t-PbZr0.5Ti0.5O3(001) (space group P4mm) between TiN(001) electrodes in short circuit, 16 cation planes thick, ending in (Zr,Ti)O2 below and PbO above, ordered alloy, rock-salt TiN strained to fit the film, abrupt single-domain model, polarized toward the top interface, planes counted from the interface that the polarization points away from | r2SCAN+rVV10 (remark: not checked against measurements; the electrode is strained by up to 5.5%) | polar cation–anion off-centring along the film normal in cation layer 13 0.36 Å | polar cation–anion off-centring along the film normal in cation layer 14 0.45 Å | polar cation–anion off-centring along the film normal in cation layer 15 0.38 Å | polar cation–anion off-centring along the film normal in cation layer 16 0.35 Å
a shorted capacitor of tetragonal (P4mm) PbTiO3 (001) on SrO-ended SrRuO3(001) and under Ir(001), 17 cation planes thick, ending in TiO2, cubic perovskite SrRuO3 and fcc Ir strained to fit the film, abrupt single-domain model, polarized away from the top interface, reached by spontaneous reversal from the opposite polarity, planes counted from the interface that the polarization points away from | r2SCAN+rVV10 (remark: not checked against measurements) | polar cation–anion off-centring along the film normal in cation layer 13 0.28 Å | polar cation–anion off-centring along the film normal in cation layer 14 0.35 Å | polar cation–anion off-centring along the film normal in cation layer 15 0.26 Å | polar cation–anion off-centring along the film normal in cation layer 16 0.32 Å | polar cation–anion off-centring along the film normal in cation layer 17 0.20 Å